1. C (Fd-3m), Pd on C's site, charge 0, spin 1, about C3v symmetry, nucleus: C with 3 C at 1.48 to 1.51 Å and 1 Pd at 1.86 Å, 1.86 Å from the atom with the most spin, mean of 3 alike: r2SCAN on HSE06 geometries (remark: in a test radical the isotropic part was over 25% off the all-electron value) A_iso(¹³C) 31.0 MHz, dipolar part of the ¹³C hyperfine interaction, (A∥ − A_iso)/2 20.7 MHz
2. 3C-SiC (F-43m), B on Si's site next to C on Si's site, 3C polytype, charge 0, spin 1/2, about Cs symmetry, nucleus: C with 1 C at 1.68 Å and 3 Si at 1.92 to 1.93 Å, 2.55 Å from the atom with the most spin: HSE06 A_iso(¹³C) 44.6 MHz, dipolar part of the ¹³C hyperfine interaction, (A∥ − A_iso)/2 5.45 MHz, Voronoi spin population of the atom 0.052 electrons, N_s↑ − N_s↓ in the atom's PAW sphere 0.007 electrons, p-projected spin magnetization within the atom's PAW sphere 0.028 electrons
3. monoclinic HfO2 (P21/c), C_O-Nb_Hf, charge 0, spin 1/2, on the O site with 4 Hf at a mean 2.20 Å, about C1 symmetry, nucleus: C with 1 Nb at 2.00 Å and 3 Hf at 2.26 to 2.37 Å, part of the defect and with the most spin: HSE06 (remark: this charge is never the stable one) A_iso(¹³C) 31.8 MHz, dipolar part of the ¹³C hyperfine interaction, (A∥ − A_iso)/2 56.9 MHz, Voronoi spin population of the atom 0.696 electrons, N_s↑ − N_s↓ in the atom's PAW sphere 0.016 electrons, p-projected spin magnetization within the atom's PAW sphere 0.340 electrons